DFT results

(101)-oriented α-cristobalite SiO₂ with a single-silanol surface concentration of 4.9 × 10¹⁴ cm⁻², C atom (in C8H8O2Ru; bonded to 2 H and 2 C; one of 2 alike) of the adsorbed product of the step Ru(chd)(CO)3 → Ru(chd)(CO)2* + CO (chd = 1,3-cyclohexadiene), coverage 0.61 × 10¹⁴ cm⁻²
functional: PBEsol ΔSCF on r2SCAN+rVV10 geometries
remark: not checked against measurements; the product may have lower forms
core-level C 1s binding-energy shift (relative to C bonded to 2 H and 2 C in gaseous Ru(chd)(CO)3): -0.58 eV